First-principles data

PET-MAD-S 1.6 (machine-learned potential) predicts that the Ta-Ti-Nb-Pd compound TaTiNb$_{5}$Pd (Immm, orthorhombic) (-1.2% uniaxial deformation along [100]) has an energy relative to the unstrained structure of 0.748 meV per atom and a uniaxial stress (tension positive) of -1.150 GPa.

WC predicts that Ti4Mo3 (I4/mmm) (on the lattice of V4Mo3) has a DOS within ~0.2 eV of E$_{F}$ of 1.360 states/eV per atom.

HSE06@PBE gives the indium gallium aluminum nitride InGa$_{3}$Al$_{2}$N$_{6}$ (R3, rhombohedral) (-3% (11$\bar{2}$0) biaxial strain) a calculated direct band gap of 3.394 eV.

r²SCAN predicts that the cobalt aluminum silicide Co$_{4}$Al$_{3}$Si (R3, rhombohedral) (sheared by +3.6% between the [1$\bar{1}$00] and [0001] axes) has a calculated VBM–CBM gap of 0.0 eV.

r²SCAN predicts that the magnesium mercury beryllium telluride MgHg$_{2}$Be$_{2}$Te$_{5}$ (R3m, rhombohedral) has a mean atomic volume of 30 A^3/atom.

GGA-PBEsol predicts that the Nb-Fe-Cu compound Nb$_{4}$FeCu$_{3}$ (P4/mmm, tetragonal) (remark: without LO-TO splitting) has a maximum zone-center phonon frequency (no LO-TO splitting) of 228 cm^-1.

GGA-PBEsol gives the vanadium manganese gallium oxide VMn$_{2}$GaO$_{6}$ (R3, rhombohedral) (+0.8% (0001) biaxial strain) a calculated VBM–CBM gap of 0.0 eV.

r²SCAN+rVV10 gives WVTe4 (Cm) a DOS within ~0.2 eV of E$_{F}$ of 0.407 states/eV per atom.

LDA gives Ru (ruthenium) a DOS within ~0.2 eV of E$_{F}$ of 0.776 states/eV per atom and an average band velocity magnitude at E$_{F}$ of 6.716 10⁵ m/s.

MACE-MPA-0 (machine-learned potential) gives Nb2PtCo3 (R-3m) a formation energy per atom of -0.2 eV atom⁻¹.

PBEsol+SOC gives the scandium iron zinc germanide Sc$_{2}$FeZn$_{4}$Ge$_{2}$ (I4/mmm, tetragonal) a DOS within ~0.2 eV of E$_{F}$ of 0.454 states/eV per atom, a maximum site-projected spin moment of 2.204 μ_B and a maximum absolute local orbital moment of 0.069 μ_B.

GFN1-xTB (tight binding) gives Bi2Se2Te (R3m) (+3% biaxial strain in the (0001) plane, other dimensions held) an energy relative to the unstrained structure of 15.99 meV per atom and a mean in-plane stress (negative in compression) of 2.892 GPa.

GGA-PBEsol predicts that ZrVSi2O7 (C2) (no spin) has an energy relative to the ferromagnetically initialized configuration of 946.7 meV per V atom.

GGA-PBEsol gives Sr2WO4 (I4/mmm) (+1% biaxial strain in the (100) plane) a DOS within ~0.2 eV of E$_{F}$ of 0.324 states/eV per atom, an energy relative to the unstrained structure of 1.716 meV per atom and a mean in-plane stress (negative in compression) of 2.169 GPa.

SevenNet-0 (machine-learned potential) gives the Hf-Rh-Au-Al compound Hf$_{3}$Rh$_{2}$AuAl$_{3}$ (P$\bar{6}$2m, hexagonal) (remark: doubtful: it relaxed to a cell whose proportions differ from the given one's by over 8%) a Hill-averaged shear modulus G$_{H}$ of 33.41 GPa, an isotropic Young's modulus in the Voigt–Reuss–Hill (VRH) scheme of 93.53 GPa, a C11 of 213.2 GPa, a C12 of 156.4 GPa, a C13 of 132.2 GPa and a C33 of 163.4 GPa.

SG4 gives the scandium indium yttrium phosphide Sc$_{4}$InY$_{2}$P$_{7}$ (R$\bar{3}$m, rhombohedral) (at p = 4.5 GPa) a DOS within ~0.4 eV of E$_{F}$ of 0.176 states/eV per atom.

r²SCANh gives ZnAl4Sb4Te (R3m) a calculated direct band gap of 1.999 eV.

vdW-DF-cx predicts that the copper indium tin oxide CuInSn$_{2}$O$_{6}$ (R3, rhombohedral) (+2% uniaxial deformation along [11$\bar{2}$0]) has an energy relative to the unstrained structure of 2.715 meV per atom and a uniaxial stress (tension positive) of 3.415 GPa.

r²SCAN predicts that the Co-Ni-Al compound Co$_{2}$NiAl$_{5}$ (I4mm, tetragonal) (+1.2% uniaxial deformation along [100]) has a calculated VBM–CBM gap of 0.0 eV.

AM05 predicts that the nickel niobium germanide NiNbGe$_{2}$ (P4/nmm, tetragonal) (moments aligned ferromagnetically) has a magnetic moment of 0.1 μB/atom.

r²SCAN gives the yttrium aluminum oxide Y$_{3}$AlO$_{6}$ (Cmc2$_{1}$, orthorhombic) (at p = 9 GPa) a mean atomic volume of 12 A^3/atom.

PET-OMat-S (machine-learned potential) predicts that BaRh3Zn2 (P6/mmm) has a B$_{0}$ of 104 GPa.

PET-OMat-S (machine-learned potential) gives the Nd-Mn-Re-Pb compound Nd$_{2}$MnRePb$_{2}$ (P$\bar{4}$m2, tetragonal) (remark: without LO-TO splitting) a maximum zone-center phonon frequency (no LO-TO splitting) of 193 cm^-1.

GGA-PBEsol gives CaTeO4 (I41/a) an ε(0) of 17.